Within r2SCAN, perovskite YGaO3 in Pnma is found to have a mean coefficient of linear thermal expansion at 100 K of 3.2 ×10⁻⁶ K⁻¹, a mean coefficient of linear thermal expansion at 200 K of 6.5 ×10⁻⁶ K⁻¹, a mean coefficient of linear thermal expansion at 300 K of 8.2 ×10⁻⁶ K⁻¹, a mean coefficient of linear thermal expansion at 400 K of 9.1 ×10⁻⁶ K⁻¹, a mean coefficient of linear thermal expansion at 500 K of 9.5 ×10⁻⁶ K⁻¹ and a mean coefficient of linear thermal expansion at 700 K of 9.9 ×10⁻⁶ K⁻¹.

Within r2SCAN, FeGa3 (iron trigallide) in P4_2/mnm is found to have a mean coefficient of linear thermal expansion at 1000 K of 9.6 ×10⁻⁶ K⁻¹ and a mean coefficient of linear thermal expansion at 1300 K of 9.6 ×10⁻⁶ K⁻¹.